Crystal & Space group & System & Method & Remark & Result \\
\hline
CoPt2Al & P4/mmm & neutral Al-on-Pt antisite, 32-atom cell & DFT (r2SCAN) & - & electronic DOS in a window of about ±0.4 eV centered on the Fermi energy 0.337 states/eV per atom; spin polarisation near the Fermi level -38.23 %; total spin magnetic moment of the cell 14.61 Bohr magnetons; max. atomic spin moment m$_{s}$ 1.853 Bohr magnetons \\
Ag1 Bi1 Sn2 & Cmcm & (001)-oriented surface, 8.5 Å thick film & hybrid DFT (HSE06) & - & computed band gap E$_{g}$ 0.00 eV \\
Ge4 S1 Se2 Te1 & Pm & - & rVV10 & without LO-TO splitting & top zone-centre optical mode 273 cm-1 \\
C2 P1 Sb1 Ti4 & P$\bar{6}$m2 & tin on the antimony site, 1-in-4 replacement & DFT-PBEsol & - & energy of substitution -0.27 eV \\
Ge6 Hf1 Ti1 W1 & P2 & - & hybrid DFT (HSE06) & - & electronic DOS in a window of about ±0.4 eV centered on the Fermi energy 0.246 states/eV per atom \\
BaZn & - & (110) film, about 11 Å thick, with Ca for the outermost Ba & DFT (r2SCAN) & - & electronic DOS in a window of about ±0.2 eV centered on the Fermi energy 0.779 states/eV per atom \\
Cs2KMoBrCl5 & I4mm & - & DFT-PBEsol & - & hole effective mass m$_{h}$* harmonically averaged over directions 2.887 m_e; max. atomic spin moment m$_{s}$ 1.905 Bohr magnetons; ΔH$_{mix}$ relative to Cs$_{2}$KMoBr$_{6}$ (Fm$\bar{3}$m) and Cs$_{2}$KMoCl$_{6}$ (Fm$\bar{3}$m) 1.426 meV per atom \\
Al1 As3 In7 Sb5 & P3m1 & neutral aluminum self-interstitial, 48-atom supercell & DFT (r2SCAN) & - & computed E$_{LUMO}$ − E$_{HOMO}$ 0.000 eV \\
Ag1 H1 S1 & Aem2 & 2D form, 1L nanosheet & GW (G0W0@r2SCAN) & - & computed band gap E$_{g}$ 3.75 eV \\
Hg2 Se1 Te2 Zn1 & Cm & - & PBEsol+D3 & doubtful: it includes the strain energy of another functional's geometry & formation enthalpy -0.17 eV per atom \\
Pt3 Ti5 & Cmmm & cobalt on the platinum site (next to 4 Pt and 8 Ti), 1-in-12 replacement & DFT-PBEsol & - & electronic DOS in a window of about ±0.4 eV centered on the Fermi energy 1.265 states/eV per atom \\
Al1 Cu3 Ga1 Y2 & Cm & - & PET-MAD-S 1.6 (machine-learned potential) & - & volume per atom 18.0 Å³/atom \\
Ag2 Ga3 Sn3 & C222 & - & r2SCAN+SOC & - & formation enthalpy 0.21 eV per atom \\
Zr4TiZn & Cmmm & (010) surface, 12.9 Å film & DFT-PBEsol & - & workfunction 4.04 eV \\
Cu1 Se2 Te2 & C2/c & - & hybrid DFT (HSE06) & - & electronic DOS in a window of about ±0.2 eV centered on the Fermi energy 0.297 states/eV per atom \\
Mo13 Ta3 & Pm$\bar{3}$m & - & DFT-PBEsol & - & C$_{12}$ 160.6 GPa; C$_{44}$ 104.8 GPa; highest Γ-point phonon frequency of the simulation cell 262.1 cm-1 \\